Q: What does PBE give for NiCo8Mo2Ta (Pmm2, No. 25)?
A: The ρ is 10.62 g/cc, the nearest-neighbor distance averaged over all atoms is 2.522 Å, the lattice parameter a is 3.581 Å, the unit-cell parameter b is 3.623 Å, the length of lattice vector c is 10.88 Å and the Mo-site bond length averaged over the 12 nearest neighbours is 2.539 Å.

Q: What does PBE give for TiRh (P4/mmm) (+2.4% biaxial strain in the (001) plane)?
A: The electronic density of states near the Fermi level (within about 0.2 eV) is 1.308 states/eV per atom, the Fermi-surface average of vF is 3.429 10⁵ m/s and the mean biaxial stress (tension positive) is 1.977 GPa.

Task: estimate the HSE06 result for VLiSe2 (R-3m, No. 166) (under 6 GPa).
Answer: magnetic moment per atom 0.5 Bohr magnetons per atom

Task: estimate the PBE result for Ba2ZnSO6 (Fm-3m).
Answer: formation energy from the elements -1.7 eV per atom